1. Ag4Cu3 [No. 12], (100)-oriented surface, 9.4 Å film: HSEsol (remark: doubtful: it includes the strain energy of another functional's geometry) surface energy per unit area 1.19 J/m2
2. Co3Ag3Cu [No. 160], (11-20)-oriented surface, 4.0 Å film: PET-OMat-S (machine-learned potential) surface energy per unit area 1.30 J/m2
3. Zr2Rh2Au [P4/mbm], (100) surface, 7.3 Å film: DFT-PBEsol (remark: doubtful: the cells may differ in a second way, such as a distortion that only some of them made, so their differences needn't come from the stated change) surface energy per unit area 2.04 J/m2
4. Ti4TaN4 [No. 87], (100)-oriented surface, 13.3 Å film: DFT-r2SCAN surface energy per unit area 2.45 J/m2